{"formula": "hydroxylated monoclinic ZrO2(-111), with 4.5 bridging OH per nm²", "case": "MoCl5 adsorbed on a full inhibitor layer of aniline (bound by aniline + OH* → C6H6N* + H2O; 2.3 per nm²), 1.33 nm² cell", "xc": "r2SCAN+rVV10", "remark": "not checked against measurements", "molecular adsorption energy, E(surface + molecule) − E(surface) − E(molecule) [eV]": -2.14}
{"formula": "gaseous ScCl2", "case": "name: scandium dichloride", "xc": "ωB97M-V//ωB97X-D3(BJ)", "Sc 3d component of the MO emptied upon vertical ionization [%]": 71, "ionized-orbital character not attributable to occupied free-atom shells (vertical ionization) [%]": 29, "RMS radius of the orbital vacated by vertical ionization [angstrom]": 1.1}
{"formula": "amorphous InGaZnO4", "case": "In atom (bonded to 5 O; 3.10 Å from the defect) at an O vacancy holding one H (charge -1; as H on metal; the missing O was bonded to 3 In; nearest metals In at 1.9 Å, In at 2.0 Å, In at 2.2 Å, Zn at 3.0 Å and In at 3.1 Å)", "xc": "r²SCAN", "remark": "such values missed their lab check, which had only other elements; a learned potential made the glass; it may ionize in a larger cell; metals trap two of the electrons, and in HSE06 such forms are almost never as stable as charge +1", "¹¹⁵In NQCC (C_Q) [MHz]": 269, "ηQ": 0.64}
{"formula": "freestanding (211)-oriented antipolar Pbca HfO₂ thin film with a thickness of 5 cation layers", "case": "indexed on a 10.0 × 5.2 × 5.0 Å cell, with 4 H2O taken up on each face per 89 Å² cell", "xc": "r2SCAN+rVV10", "remark": "the same calculation in HSE06 missed its lab check; sensitive to the arrangement of H; the k-mesh can miss a band edge", "bulk-based ionization potential (IP) of the surface with higher E_vac [eV]": 6.77, "depth of the bulk valence band maximum below the lower of the two surface vacuum levels [eV]": 6.56}